{"compound": "HfZrNi6", "space_group": "P63/mmc", "method": "r2SCAN", "G-modulus [GPa]": 93, "Young's modulus E [GPa]": 242}
{"compound": "N2SiSr", "space_group": "P2_1/c", "method": "r2SCAN+rVV10", "crystallographic density Dx [g cm⁻³]": 4.38, "energy above the convex hull of competing phases [meV/atom]": -93, "cohesive energy of the solid [eV atom⁻¹]": 5.55}